When Pt₂NiCu₉ in P4/mmm, No. 123 ((110) in-plane biaxial strain of -3%, no out-of-plane cell relaxation) is calculated with DFT (LDA), the mean nearest-neighbour distance is 2.437 Å, the shortest Ni–neighbor distance in the first coordination shell is 2.399 Å and the distance from Ni to its farthest first-shell neighbor is 2.552 Å. We ran PBE+U on Mg₃NiSi₂O₈ in Pmc2₁, No. 26 and found that its ΔEf is -2.95 eV per atom. We ran rSCAN on Ca₂SnTiO₆ in P4/mmm, No. 123 and found that its theoretical electronic band gap is 2.15 eV. When M'-yttrium orthotantalate is calculated with DFT (r2SCAN) (remark: doubtful: it includes the strain energy of another functional's geometry), the E − E(P4̄m2) is -240.1 meV per atom. When hcp titanium (sheared by +3.6% between the [0001] and [11̄00] axes) is calculated with DFT (r2SCAN), the lowest Γ-point phonon frequency excluding acoustic modes (imaginary reported as negative) is 143.4 cm^-1. We ran LDA (VWN) on MgZnO2 in P4/mmm (+2% uniaxial strain along [100]) (remark: doubtful) and found that its hole conductivity effective mass (directional harmonic mean) is 0.731 m₀. When AuIn₂ in P3̄m1, No. 164 is calculated with DFT (PBEsol), the c13 is 58.24 GPa, the c33 is 118.6 GPa, the c44 is 21.52 GPa, the Poisson's ratio (Voigt–Reuss–Hill average) is 0.378, the vL (polycrystal) is 2.632 km/s and the transverse wave speed cT in a polycrystalline solid is 1.165 km/s. We ran DFT (r2SCAN) on CsRb₂Cr₂F₉ in P6₃/mmc, No. 194 and found that its maximum local spin moment is 2.840 Bohr magnetons.